DFT results

silicon at the Σ3 (112)[1-10] symmetric tilt grain boundary in fcc aluminum, 1 solute atom per 0.78 nm² / GGA-PBEsol (remark: the same calculation in r2SCAN missed its lab check) / E_seg,min (from a bulk Al substitutional site, negative if bound): -0.18 eV